First-principles data

compound; space group; system; theory; remark; result
tetragonal Hf1 O8 Si2 Ti1; #119; neutral Hf-on-Si antisite (Hf_{Si}) (site 2 of 2), 36-atom supercell, referenced to the pure elements; AM05; doubtful: it includes the strain energy of another functional's geometry; formation energy E_f 1.2 eV
rhombohedral Ge7 Si3; #160; neutral Ge vacancy (V_{Ge}) (site 3 of 7), 30-atom simulation cell; DFT (PBE); -; calculated energy gap between occupied and unoccupied states 0.000 eV
trigonal Al1 Ga3 N2 P2; #156; neutral Ga vacancy (V_{Ga}) (site 1 of 3), 32-atom simulation cell; DFT (PBEsol); -; largest atomic shift in the host crystal 0.436 Å
(100) monoclinic C1 Si1 Ti2 surface; #11; 14.0 Å slab; AM05; doubtful: it includes the strain energy of another functional's geometry; specific surface energy 1.6 J m⁻²
cubic Ba-Mg-Tl compound BaMg2Tl; #225; Hg at the Tl position (Hg_{Tl}), on 1 of 8 sublattice sites; DFT (PBE); -; N(E) within ~0.4 eV of E_F 0.408 states/eV per atom
(001) monoclinic Ge1 Pd2 Si1 surface; #4; 21.4 Å slab; r2SCAN meta-GGA; -; work function Φ 4.6 eV
GaAlNAs; P3m1; neutral Ga-on-Al antisite, 36-atom cell; r2SCAN+D3(BJ); doubtful; N(E) within ~0.4 eV of E_F 0.093 states/eV per atom
tetragonal Pd-Ag-Cu compound PdAgCu2; #123; -; DFT (PBEsol); -; N(E) within ~0.4 eV of E_F 0.316 states/eV per atom
monoclinic Al2 As1 Sb1; #3; Ga at the Al position (Ga_{Al}) (site 2 of 2), on 1 of 12 sublattice sites; SCAN; doubtful: it includes the strain energy of another functional's geometry; ΔE_sub 0.3 eV
(111) L12 MgAg3 surface; -; 4.7 Å slab; DFT (PBEsol); -; work function Φ 4.4 eV
GeSc2Te2S2; I-4m2; -; DFT (PBE); doubtful: it includes the strain energy of another functional's geometry; E_f -0.9 eV atom⁻¹
HfTi3N2; Amm2; -; DFT (PBE); -; N(E) within ~0.2 eV of E_F 0.470 states/eV per atom
trigonal Ag-Au compound Ag3Au; #164; -; DFT (PBEsol); -; volume per atom 17 Å³/atom
monoclinic indium scandium oxide (InScO3); #12; (001) slab, 19.7 Å slab; DFT (PBEsol); -; specific surface energy 0.8 J m⁻²
tetragonal tin fluoride (SnF4); #139; two-dimensional crystal, 2-layer stack; HSE06@PBE; -; calculated electronic band gap 6.2 eV
Ga2AlPAs2; P3m1; (11-20) surface, 8.0 Å film; DFT (PBE); -; E_vac − E_CBM 4.0 eV
orthorhombic titanium vanadium oxide (TiVO4); #65; (100) slab, 6.5 Å slab; DFT (PBE); -; magnetic moment per atom 0.2 Bohr magnetons per atom
BiFeO3; R3c; (11-20) surface, 5.5 Å film; DFT (PBEsol); not the ground state; magnetic moment per atom 0.7 Bohr magnetons per atom
monoclinic magnesium cadmium telluride (MgCd2Te3); #8; -; DFT (PBEsol); -; "a-axis lattice constant 7.928 Å; length of lattice vector b 13.73 Å; cell length c 4.584 Å; mass density 5.155 g/cm3; average nearest-neighbor distance 2.794 Å; mean bond length at the Mg site for 4-fold coordination 2.785 Å"
YSc2Al3N6; C2/m; neutral Y-on-Sc antisite, 36-atom cell, from the pure elements; r2SCAN meta-GGA; doubtful: it includes the strain energy of another functional's geometry; formation energy E_f 1.2 eV
HfZrO4; P21; neutral Hf-on-Zr antisite, 24-atom cell; DFT (PBE); -; "mean outward displacement of first-shell atoms from the defect site -0.014 Å; largest atomic shift in the host crystal 0.017 Å"
In6 S5 Te1; -; two-dimensional crystal; PET-OMAD-S (machine-learned potential); doubtful: the cell and its end members may not have kept one structure; enthalpy of mixing from the two-dimensional end members InTe and InS of the same structure type 6.766 meV per atom
orthorhombic zirconium scandium gallium telluride (Zr5ScGaTe2); #38; -; PET-OMat-S (machine-learned potential); -; "S-wave velocity of the polycrystalline material 2.641 km s⁻¹; elastic Debye temperature θ_D 313.5 K"
rhombohedral gallium bismuth aluminum oxide (Ga3Bi3Al2O12); #146; -; DFT (PBEsol); -; "mass density 7.249 g/cm3; average nearest-neighbor distance 1.960 Å; a-axis lattice constant 5.148 Å; cell length c 32.40 Å; mean bond length at the Bi site for 6-fold coordination 2.612 Å; mean bond length at the Ga site for 6-fold coordination 2.018 Å"